Simulation summary

Calculations on YScN2 (space group P4/mmm, tetragonal) with PBEsol yield a cell length a of 3.314 Å, a lattice parameter c of 4.674 Å, a ρ of 5.236 g/cm³ and an average nearest-neighbor distance ⟨dNN⟩ of 2.337 Å.

With PBEsol, we obtain for Cu4TiS4 (space group I-42m, tetragonal) (5 GPa) a cell length a of 5.276 Å, a lattice parameter c of 10.29 Å, a ρ of 4.991 g/cm³, an average nearest-neighbor distance ⟨dNN⟩ of 2.239 Å, a distance from sulfur to the closest atom in its first coordination shell of 2.222 Å and a longest S bond length in the first coordination shell of 2.289 Å.